- InGaZnO4 quenched into the amorphous state at 270 K ps⁻¹, Ga atom (neighbours O at 1.80, 1.82 and 1.91 Å; H at 1.63 Å; nearest metal Zn at 3.13 Å; 1.63 Å from the defect) at an O vacancy holding two H (charge 0; as two H on metals; the missing O was bonded to 2 Ga and 1 Zn; nearest metals Zn at 1.8 Å, Ga at 2.0 Å, Ga at 2.2 Å, In at 3.6 Å and Zn at 3.7 Å): HSE06 ΔSCF on r²SCAN geometries (remark: not checked against measurements; a learned potential made the glass; includes a lasting rearrangement of the glass) XPS chemical shift ΔEb of the Ga 2p level relative to its mean in the defect-free film 0.09 eV
- Ga2O3 in the amorphous phase, Ga atom (with a share of the trapped electrons; neighbours O at 1.90, 1.93, 2.05 and 2.19 Å; nearest metal Ga at 2.36 Å; 1.92 Å from the defect) at an O vacancy holding one H (charge -1; as H on metal; the missing O was bonded to 3 Ga; nearest metals Ga at 1.7 Å, Ga at 1.9 Å, Ga at 2.2 Å, Ga at 2.7 Å and Ga at 3.2 Å): r²SCAN ΔSCF (remark: not checked against measurements; a learned potential made the glass; metals trap two of the electrons, and in HSE06 such forms are almost never as stable as charge +1; without the cell's charged background, about 0.2 eV higher per unit of positive charge) XPS chemical shift ΔEb of the Ga 2p level relative to its mean in the defect-free film -0.72 eV
- a-InGaO (In:Ga = 1:1), Ga atom (neighbours O at 1.90, 1.92, 1.94 and 1.97 Å; H at 1.68 Å; nearest metal Ga at 3.11 Å; 1.68 Å from the defect) at an O vacancy holding two H (charge 0; as two H on metals; the missing O was bonded to 1 In and 2 Ga; nearest metals Ga at 1.8 Å, In at 2.1 Å, Ga at 2.9 Å, Ga at 3.0 Å and Ga at 3.3 Å): HSE06 ΔSCF on r²SCAN geometries (remark: not checked against measurements; a learned potential made the glass; includes a lasting rearrangement of the glass) XPS chemical shift ΔEb of the Ga 2p level relative to its mean in the defect-free film -0.45 eV
- wurtzite gallium(III) nitride (space group P63mc, no. 186), antisite Ga on the N sublattice, charge -2, atom: Ga with 4 Ga at 2.18 Å, part of the defect: r²SCAN ΔSCF (remark: such values missed their lab check, which had only other elements) Ga 2p binding energy shift with respect to the pristine bulk -3.42 eV, initial-state term of ΔEB(Ga 2p) (defective minus perfect crystal) -2.08 eV, screening contribution to the Ga 2p binding-energy shift with respect to the pristine crystal -1.34 eV
- a-InGaO (In:Ga = 3:1), Ga atom (neighbours O at 1.82, 1.82 and 1.84 Å; H at 1.61 Å; nearest metal Ga at 2.85 Å; 1.61 Å from the defect) at an O vacancy holding one H (charge +1; as H on metal; the missing O was bonded to 1 In and 2 Ga; nearest metals Ga at 1.8 Å, Ga at 2.2 Å, In at 2.3 Å, In at 3.2 Å and Ga at 3.2 Å): LAK ΔSCF on r²SCAN geometries (remark: not checked against measurements; a learned potential made the glass; without the cell's charged background, about 0.2 eV higher per unit of positive charge) XPS chemical shift ΔEb of the Ga 2p level relative to its mean in the defect-free film 0.48 eV
- GaN capped with SiO2 on its polar surfaces, Ga atom (bonded to 3 N at 1.97 to 2.12 Å and 1 Ga at 2.63 Å; 1.8 Å from the defect's centre; 6.2 Å into the GaN from the interface at the Ga face (0001) of GaN) at an N vacancy (charge -1; 5.9 Å into the GaN from the interface at the N face (000-1) of GaN) in a stack: PBEsol ΔSCF on HSE06 geometries (remark: atoms' shifts narrowly missed their lab check; one small model of the interface) Ga 2p XPS peak shift towards higher binding energy from the mean peak position inside defect-free GaN -0.69 eV, initial-state (IS) core-level shift ΔEIS of Ga 2p, with the mean binding energy inside the defect-free GaN taken as zero -0.21 eV, total Ga 2p BE shift minus its initial-state part (ref. mean line inside defect-free GaN) -0.48 eV
- wurtzite aluminium nitride (space group P63mc, no. 186), N-site O complexed with Al-site Ga, charge -1, atom: Ga with 3 N at 2.04 to 2.06 Å, part of the defect: HSE06 ΔSCF on r²SCAN geometries (remark: such values missed their lab check, which had only other elements) Ga 2p binding energy minus that of gallium substituting for aluminum in charge state 0 -1.57 eV
- amorphous InGa3Zn2O8 with an amorphous HfO2 overlayer, Ga atom (bonded to 5 O at 1.82 to 2.03 Å; 4.1 Å from the defect's centre; 2.2 Å into the amorphous InGa3Zn2O8 from the interface) at C on O's site with added H (charge +4; spin moment 1 μB; 1.0 Å into the amorphous InGa3Zn2O8 from the interface) in a stack: r²SCAN ΔSCF on HSE06 geometries (remark: atoms' shifts narrowly missed their lab check; one small model of the interface; the mean of any spin-split line; includes a wider rearrangement of the stack; atoms move off their sites; a lower structure may be missing) gallium 2p binding energy minus its average over the interior of the amorphous InGa3Zn2O8 lacking the defect -0.02 eV
- amorphous 2:1:2 indium-gallium-zinc oxide, Ga atom (neighbours O at 1.83, 1.84, 1.85 and 1.97 Å; nearest metal In at 2.90 Å), defect-free, quenched sample 3: LAK ΔSCF on r²SCAN geometries (remark: not checked against measurements; a learned potential made the glass) XPS chemical shift ΔEb of the Ga 2p level relative to its mean in the defect-free film -0.18 eV
- amorphous 1:3:6 indium-gallium-zinc oxide, Ga atom (with a share of the trapped electrons; neighbours O at 1.89, 1.95 and 2.02 Å; nearest metal Zn at 2.52 Å; 1.55 Å from the defect) at an O vacancy (charge 0; the missing O was bonded to 1 Ga and 3 Zn; nearest metals Zn at 1.5 Å, Ga at 1.5 Å, Zn at 2.0 Å, Zn at 2.3 Å and Zn at 3.4 Å): LAK ΔSCF on r²SCAN geometries (remark: not checked against measurements; a learned potential made the glass) XPS chemical shift ΔEb of the Ga 2p level relative to its mean in the defect-free film -0.16 eV
- amorphous In-Ga-Zn oxide (In:Ga:Zn = 2:1:1), Ga atom (with a share of the trapped electrons; neighbours O at 1.85, 1.94 and 2.01 Å; nearest metal Ga at 2.64 Å; 1.59 Å from the defect) at an O vacancy (charge 0; the missing O was bonded to 1 In and 2 Ga; nearest metals Ga at 1.6 Å, Ga at 1.6 Å, In at 2.1 Å, Zn at 3.2 Å and In at 3.2 Å): r²SCAN ΔSCF (remark: not checked against measurements; a learned potential made the glass) XPS chemical shift ΔEb of the Ga 2p level relative to its mean in the defect-free film -0.22 eV
- amorphous 1:3:2 indium-gallium-zinc oxide, Ga atom (with a share of the trapped electrons; neighbours O at 1.84, 1.88 and 1.92 Å; nearest metal In at 2.65 Å; 4.57 Å from the defect) at interstitial H (charge -1; as a hydroxyl; nearest metals Ga at 2.4 Å, Zn at 2.5 Å, Zn at 2.5 Å, Zn at 2.7 Å and Ga at 2.7 Å): r²SCAN ΔSCF (remark: not checked against measurements; a learned potential made the glass; metals trap two of the electrons, and in HSE06 such forms are almost never as stable as charge +1; includes a lasting rearrangement of the glass; without the cell's charged background, about 0.2 eV higher per unit of positive charge) XPS chemical shift ΔEb of the Ga 2p level relative to its mean in the defect-free film -0.35 eV
- amorphous 2:2:1 indium-gallium-zinc oxide, metal with a share of the trapped electrons at interstitial H (charge -1; with two electrons trapped on metals): LAK ΔSCF on r²SCAN geometries (remark: not checked against measurements; a learned potential made the glass; without the cell's charged background, about 0.2 eV higher per unit of positive charge; some sites may ionize in a larger cell; some sites aren't minima in HSE06; some sites include a lasting rearrangement of the glass; most sites are probably less stable than at charge +1) Ga 2p BE shift vs. the defect-free film's Ga mean (average of 10 Ga sites) -0.61 eV, minimum Ga 2p core-level shift (CLS) across 10 Ga sites, referenced to the mean Ga binding energy in the defect-free film -0.86 eV, highest Ga 2p core-level shift among 10 Ga sites, relative to the mean Ga 2p binding energy of the defect-free film -0.45 eV, In 3d BE shift vs. the defect-free film's In mean (average of 39 In sites) -0.41 eV, minimum In 3d core-level shift (CLS) across 39 In sites, referenced to the mean In binding energy in the defect-free film -0.94 eV, highest In 3d core-level shift among 39 In sites, relative to the mean In 3d binding energy of the defect-free film 0.05 eV
- amorphous SiO2 on (001) β-Ga2O3, Ga atom (bonded to 4 O at 1.82 to 1.89 Å; 4.6 Å into the β-Ga2O3 from the interface) in a stack: HSE06 ΔSCF (remark: atoms' shifts narrowly missed their lab check; one small model of the interface) EB(Ga 2p) − mean EB(Ga 2p, β-Ga2O3 interior) 0.25 eV
- amorphous 3:1:1 indium-gallium-zinc oxide, metal with a share of the trapped electrons at an O vacancy (charge 0): r²SCAN ΔSCF (remark: not checked against measurements; a learned potential made the glass; some sites may ionize in a larger cell) Ga 2p BE shift vs. the defect-free film's Ga mean (average of 6 Ga sites) -0.21 eV, minimum Ga 2p core-level shift (CLS) across 6 Ga sites, referenced to the mean Ga binding energy in the defect-free film -0.51 eV, highest Ga 2p core-level shift among 6 Ga sites, relative to the mean Ga 2p binding energy of the defect-free film 0.42 eV, 1σ spread of the Ga 2p core-level binding-energy shift over 6 sites where that atom is Ga 0.36 eV
- a-GaZnO (Ga:Zn = 1:5), Ga atom (neighbours O at 1.81, 1.83 and 1.91 Å; H at 1.59 Å; nearest metal Zn at 2.87 Å; 1.59 Å from the defect) at an O vacancy holding one H (charge +1; as H on metal; the missing O was bonded to 2 Ga and 1 Zn; nearest metals Ga at 1.7 Å, Zn at 1.8 Å, Ga at 3.0 Å, Zn at 3.5 Å and Zn at 3.5 Å): HSE06 ΔSCF on r²SCAN geometries (remark: not checked against measurements; a learned potential made the glass; includes a lasting rearrangement of the glass; without the cell's charged background, about 0.2 eV higher per unit of positive charge) XPS chemical shift ΔEb of the Ga 2p level relative to its mean in the defect-free film 0.17 eV